DFT results

crystal  space group  system  functional  remark  result
unmodified MgO (100) surface  -  ordered monolayer of the amine C18H39N (R-NH2 → RNH2*, R = octadecyl), molecular coverage 3.79 nm⁻², 1 per periodic cell  r2SCAN+rVV10 on rev-vdW-DF2 geometries  not checked against measurements  reaction energy per molecule relative to the uncoated surface and gas-phase molecules (negative = favorable) -2.21 eV
3C-Ag  -  diffusion of silver-site molybdenum via silver vacancies, path: the lowest for long-range travel  DFT (r2SCAN)  a rival form or path lies close; the same calculation in PBEsol missed its lab check  minimum eigenvalue of ΔP_ij = P_ij(saddle) − ⟨P_ij(ground state)⟩, averaged over orientations, P being the elastic dipole tensor (positive for expansion) -1.7 eV; intermediate principal component of the activation elastic dipole, saddle point minus orientation-averaged ground state (positive if it expands the crystal) 1.7 eV; largest principal value of the saddle-point elastic dipole tensor relative to the orientationally averaged ground-state dipole tensor (positive for lattice expansion) 5.6 eV
CdF2 (111)  -  reaction Cd* + F* + C2H6(g) → Cd(C2H5)* + HF(g) at a top Cd atom (originally bonded to 7 F), surface unit cell of 1.50 nm²  HSE06-D3(BJ)//r2SCAN+rVV10  not checked against measurements; a state may be metastable  reaction energy of the ligand uptake step 1.95 eV
niobium nitride Nb2N  #162  antimony hopping between interstitial positions  optB86b-vdW on r2SCAN geometries  not checked against measurements; a lower, disordered structure isn't counted  migration barrier within the (001) plane 0.68 eV; barrier to long-range 3D migration 2.04 eV; solution energy at the highest saddle point, relative to bulk Sb 8.62 eV; ΔE (true interstitial − most stable form, on a host atom's site) 0.22 eV; migration barrier for purely interstitial diffusion, without occupying a host lattice site 0.46 eV
a-HfO2 terminated by OH at an areal density of 6.7 nm⁻²  -  band of the bend of OH bonded to Hf (mixed with the Hf-O stretch of OH bonded to Hf; bend of OH bonded to two Hf; one mode per cell) at the reacting site before the step O-H* + SiMe3(NMe2) → O-SiMe3* + HNMe2, 1.2 nm² supercell  DFT-PBEsol  such values missed their lab check in r2SCAN+rVV10; one small patch, and a learned potential made the glass; less sure, as it couples to atoms that were held  harmonic wavenumber 529 cm-1
gaseous MnCp(CO)(CNMe)⁺  -  cation of: carbonyl(cyclopentadienyl)(methyl isocyanide)manganese  ωB97M-V//ωB97X-D3(BJ)  a ground state's spin is unsure  spin multiplicity of the ground state 6
SiCN etching in water (cluster Si(CH3)(NH2)2-NHSiH3, Si-N bond broken by 2 HF)  -  associative reaction path, 1 M etchant as a preformed complex, 3 added explicit waters  B3LYP-D4/C-PCM  this method missed its lab check; probably overstates the barrier, as another protonated group would leave first; ωB97M-V's Si-N barriers are far below those from measured etch rates  Gibbs free energy at 25 °C of the upper point relative to the lower point (points taken from the ωB97M-V barrier) 36.8 kJ/mol
hydrogen-terminated germanium (111) with one hydrogen atom on every surface atom  -  band of the bend of GeH bonded to three Ge (10 modes per cell) at the reacting site before the step Ge-H* + MoO2Cl2 → Ge-MoO2Cl* + HCl, 1.2 nm² supercell  rev-vdW-DF2  not checked against measurements  integrated IR absorption intensity per cell, polarised along the surface normal 0.0 km/mol